DFT results

## five-coordinate site of ScF3(100), reaction Sc(NMe2)2* + F* + Ga(NMe2)3(g) → Sc(NMe2)3* + GaF(NMe2)2(g) at a top Sc atom (originally bonded to 5 F), cell area 1.62 nm²
ωB97M-V//r2SCAN+rVV10 results
remark: not checked against measurements; a state may be metastable; includes a rearrangement of the surface
reaction energy of the ligand's uptake: 0.98 eV

## HfO2(-111) (monoclinic, fluorinated surface, 18.3 F/nm²), reaction Hf(OiPr)2* + F* + iPrOH(g) → Hf(OiPr)3* + HF(g) at a top Hf atom (originally bonded to 6 F; already out on the surface, 6.3 Å from its lattice site), after surface restructuring, in a cell of 1.31 nm²
r2SCAN+rVV10 results
remark: not checked against measurements; includes a rearrangement of the surface; the surface has many rebuilt forms, and lower ones may exist; the surface is metastable, as it has a lower form
reaction energy of the ligand's uptake: 0.10 eV